Compound  Symmetry  Functional  Computed minimum direct band gap (G0W0+SOC) [eV]  Computed difference between the direct and fundamental band gaps (G0W0+SOC) [eV]
Bi$_{2}$O$_{3}$  Pnma, #62  G₀W₀@r2SCAN (with r2SCAN's spin-orbit coupling added)  4.05  0.06
ordered GeTe$_{0.5}$S$_{0.5}$  Pmc2$_{1}$, #26  G₀W₀@r2SCAN (with r2SCAN's spin-orbit coupling added)  1.13  0.00
β′-As$_{2}$Te$_{3}$  -  G₀W₀@r2SCAN (with r2SCAN's spin-orbit coupling added)  0.58  0.05
Hg$_{3}$Cd$_{4}$Te$_{6}$I$_{2}$  Cm, #8  G₀W₀@r2SCAN (with r2SCAN's spin-orbit coupling added)  1.71  0.00
ScSe2  C2/m  G₀W₀@r2SCAN (with r2SCAN's spin-orbit coupling added)  2.06  0.73
ZnTe$_{2}$O$_{3}$F$_{4}$  Pmn2$_{1}$, #31  G₀W₀@r2SCAN (with r2SCAN's spin-orbit coupling added)  5.89  0.00
ilmenite TiSnO$_{3}$  -  G₀W₀@r2SCAN (with r2SCAN's spin-orbit coupling added)  3.27  0.43
MgAl2SbAsSe4  R-3m  G₀W₀@r2SCAN (with r2SCAN's spin-orbit coupling added)  0.94  0.48